Simulation summary

formula  space group  system  method  remark  result
the gas-phase ion-pair formation e⁻ + YCl2(OEt) → YCl2⁻ + OEt⁺ (rearranged) + e⁻  -  -  B2GP-PLYP-D3(BJ)//ωB97X-D3(BJ)  not checked against measurements  thermochemical reaction threshold ΔE(0 K) 9.81 eV
adsorbed Ru cluster of size n = 4 on Ir(111)  -  lowest-energy structure found, unreacted with the surface  RPBE  the same calculation in r2SCAN+rVV10 missed its lab check  Eb = [n E_adatom/slab − E_cluster/slab − (n − 1) E_slab]/n 0.57 eV; dissociation energy for loss of one atom as an isolated adatom 0.87 eV; energy per atom above the bulk-metal reference 1.10 eV; cluster binding energy per atom with respect to atoms in vacuum (> 0 if bound) 4.87 eV; dissociation energy into adsorbed 2-atom and 2-atom clusters 1.15 eV
SiO2  P3121  α-quartz structure, in shear on (01-11) along [-12-1-3], other stresses relaxed  r²SCAN  the indices depend on the axes' setting, which may be turned 180° about c from the usual one  frequency of the softest zone-centre optical mode under 42% shear strain (negative values denote imaginary modes) 4.95 THz
reaction H2O* + O* → 2 OH* on Mo(110) precovered with 10.7 O per nm²  -  simulation cell of 1.12 nm² in the surface plane  r²SCAN+rVV10//rev-vdW-DF2  not checked against measurements; the layer rearranges into a lower form than its reference; the layer has a lower arrangement that the search missed  reaction energy E_rxn, non-interacting separate adsorbates -0.53 eV
a-Ta2O5 slab with 4.7 surface OH per nm²  -  reaction O-H* + MoO2Cl2 → O-MoO2Cl* + HCl at a full inhibitor layer of acetic acid (bound by AcOH + OH* → C2H3O2* + H2O; 3.9 per nm²), less one molecule per cell,, in-plane cell area 1.27 nm², pressure of the gas 10 Pa  transition-state theory on rev-vdW-DF2//r²SCAN+rVV10  not checked against measurements; from a constrained structure, not a true saddle; one patch of a glass that a learned potential made; other bonds change too; the slab has a lower form; with estimated vibrations  log10 of the net rate per site in s⁻¹ at 250 °C, ignoring competing reactions 0.1; log10 of the net rate per site in s⁻¹ at 400 °C, ignoring competing reactions -0.3; log10 of the net rate per site in s⁻¹ at 550 °C, ignoring competing reactions -0.5
formation of cyclo[C(CH3)(SiI)CHCHCHCH]* and I* from cyclo[C(CH3)(SiI2)CHCHCHCH]* on the Si termination of PtSi(011) (lattice constants b < a < c)  -  -  optB88-vdW//rev-vdW-DF2  the same calculation in rev-vdW-DF2 missed its lab check; the saddle has no imaginary mode on a rigid slab  forward activation barrier from the adsorbed reactant 0.54 eV
homoepitaxial Cu adatom at a close-packed step of Cu(100), Al solute atoms sitting in every other site of the step edge  -  -  transition-state theory on RPBE with r²SCAN+rVV10's prefactor  the same calculation in r2SCAN+rVV10 missed its lab check on barriers; the added element's arrangement is assumed  single-path hop rate of a step-attached adatom along the step foot at 25 °C 3.4e+08 s⁻¹; single-path hop rate of a step-attached adatom along the step foot at 100 °C 2.2e+09 s⁻¹; single-path hop rate of a step-attached adatom along the step foot at 250 °C 1.9e+10 s⁻¹; single-path hop rate of a step-attached adatom along the step foot at 400 °C 6.1e+10 s⁻¹
gaseous MoOS  -  name: oxosulfidomolybdenum  B2GP-PLYP-D3(BJ)//ωB97X-D3(BJ)  not checked against measurements; spin-contaminated  vertical ionisation energy (VIE) 8.80 eV
outward diffusion of F at the Al(111) surface  -  2.0 F atoms/nm², from its most stable site up to 2.15 Å deep to that on the surface  r²SCAN+rVV10 + harmonic transition-state theory on rescaled rev-vdW-DF2 geometries and vibrations  not checked against measurements  log10 k (k in s⁻¹) at 200 °C 8.6; log10 k (k in s⁻¹) at 300 °C 9.3; log10 k (k in s⁻¹) at 400 °C 9.8
an isolated pair of neutral Ti and Ge atoms  -  lowest electronic state found, relative to the separate atoms  scalar-relativistic CCSD(T)  not checked against measurements  interaction energy at a separation of 1.2 Å 42.44 eV; interaction energy at a separation of 1.5 Å 10.89 eV; interaction energy at a separation of 1.6 Å 6.349 eV; interaction energy at a separation of 1.8 Å 1.493 eV; interaction energy at a separation of 2 Å -0.646 eV; interaction energy at a separation of 2.2 Å -1.235 eV
gas-phase reaction e + PdCl → Pd⁺ + Cl + 2e  -  -  ωB97M-V//ωB97X-D3(BJ)  not checked against measurements; includes a large, rough spin-orbit shift  thermochemical reaction threshold ΔE(0 K) 11.09 eV
isolated neutral Ar–Ar atom pair  -  lowest-energy electronic solution found, head-on encounter, energy as ECM  scalar-relativistic CCSD(T)  the same calculation in r2SCAN missed its lab check on noble gases' repulsion below 80 eV  internuclear separation at closest approach for E = 1 eV 2.428 Å; internuclear separation at closest approach for E = 3 eV 2.121 Å; internuclear separation at closest approach for E = 10 eV 1.754 Å; internuclear separation at closest approach for E = 30 eV 1.373 Å; internuclear separation at closest approach for E = 300 eV 0.718 Å; internuclear separation at closest approach for E = 1000 eV 0.4557 Å
amorphous In-Ga-Zn oxide (In:Ga:Zn = 4:1:1)  -  O atom (bonded to 2 In and 1 Ga at 1.93 to 2.14 Å), defect-free, quenched sample 1  r²SCAN with semicore states  such values missed their lab check; a learned potential made the glass  C_Q (e²qQ/h) of ¹⁷O -3.74 MHz
diamond (C)  -  Cu on a lattice site, charge 0, spin 3/2, about Td symmetry, nucleus: C with 4 C at 1.53 to 1.55 Å, 3.92 Å from the atom with the most spin, mean of 12 alike  DD-PBE0 on HSE06 geometries  -  isotropic HFCC for ¹³C 8.84 MHz; dipolar ¹³C hyperfine coupling constant T (A∥ = a_iso + 2T) 1.51 MHz; ∫(ρ↑ − ρ↓) dV over the atom's Voronoi cell 0.032 electrons
one Ir atom on free-standing monolayer 1H-MoS2 with two neighbouring empty S columns  -  -  rev-vdW-DF2 on r²SCAN+rVV10 geometries  not checked against measurements; a trap on the path costs more to leave; assumes that the spin changes freely; leaving the opening costs more  barrier to cross the sheet from its landing position 0.49 eV
gas-phase reaction Al(CH3)3 + Si(NH2)(OSiH3)3 → Al(CH3)2(NH2) + Si(CH3)(OSiH3)3  -  second reactant: a molecular model of an amino group on oxide; surface modeled: silicon oxynitride  PW6B95-D3(BJ)//ωB97X-D3(BJ)  not checked against measurements  298 K activation enthalpy for the singlet channel measured from the separated-reactant asymptote 9.0 kJ mol⁻¹